At the B3LYP-D4/C-PCM with 12 explicit outer waters level, aqueous [Ba(HPO4)(H2O)7] (dodecahedral, singlet, ligand bound by 1 phosphoryl O, protonated at phosphoryl O; ligand, in any protonation state: phosphate) shows an average distance from barium to the bound phosphoryl oxygen of 2.696 Å, an average Ba–OH₂ bond length of 2.877 Å, a no. of H-bonds donated to outer H₂O of 11 and a total number of HBs accepted from the outer solvating waters of 10.